Computed values

With PBEsol, we obtain for CoNi2 (C2/m) a density of states within about 0.2 eV of the Fermi level of 1.214 states/eV per atom, a spin polarisation near the Fermi level of -73.94 % and a largest spin moment on one atom of 1.648 μB.
Calculations on a (101)-oriented LaRu2P2 surface (I4/mmm) (t_film = 11.3 Å) with LDA yield a density of states within about 0.2 eV of the Fermi level of 0.715 states/eV per atom.
Calculations on Fe2O3 (R-3c) with PBE yield a density of states within about 0.2 eV of the Fermi level of 0.758 states/eV per atom, a spin polarisation near the Fermi level of -99.72 % and a largest spin moment on one atom of 0.898 μB. In experiments on Fe2O3 (α, corundum, R-3c), the ordered moment is 5 μB (for Fe, approximate, neutron diffraction).
With optB86b-vdW, we obtain for the (001) surface of WMo2 (Fmmm) (20.0 Å film) a density of states within about 0.2 eV of the Fermi level of 0.729 states/eV per atom.
Calculations on MoReS4 (Cm) with vdW-DF-cx yield a density of states within about 0.2 eV of the Fermi level of 0.439 states/eV per atom.
With LDA, we obtain for MoSi (P213) a density of states within about 0.2 eV of the Fermi level of 0.662 states/eV per atom.
Calculations on a (100)-oriented YFe2B2 surface (I4/mmm) (t_film = 3.6 Å) with vdW-DF-cx yield a density of states within about 0.2 eV of the Fermi level of 0.718 states/eV per atom, a spin polarisation near the Fermi level of -35.43 % and a largest spin moment on one atom of 2.013 μB.
Calculations on a (100)-cut slab of gallium(III) antimonide (about 11 Å thick, with bismuth in place of the outermost antimony) with rev-vdW-DF2 yield a density of states within about 0.2 eV of the Fermi level of 0.335 states/eV per atom.